Computed values

| Formula | System | Functional | Remark | Isotropic hyperfine constant a(²⁹Si) [MHz] | ²⁹Si dipolar hyperfine coupling T (A∥ = a_iso + 2T) [MHz] |
|---|---|---|---|---|---|
| Si | pair made of an iron interstitial and indium at a substitutional site (Feᵢ–In_Si), charge +1, spin 2, about Cs symmetry, nucleus: Si with 4 Si at 2.34 to 2.35 Å, 4.83 Å from the atom with the most spin | HSE06 | the isotropic part lacks core polarization | -3.22 | -0.95 |